DFT (PBE) gives Cd₃SeTe₂ (P3m1, no. 156) a C33 of 63.94 GPa, a C44 of 11.89 GPa, a Poisson's ratio (Voigt–Reuss–Hill average) of 0.340, an aggregate compressional wave velocity VP of 3.206 km s⁻¹, a speed of sound (shear waves, polycrystal) of 1.581 km s⁻¹ and a Debye temperature from elastic wave velocities of 163.0 K.
GFN1-xTB (tight binding) predicts that AlB₃N₄ (Pm, no. 6) (+2% uniaxial strain along [100]) (remark: doubtful) has a harmonic mean of the directional hole effective masses of 1.358 m₀.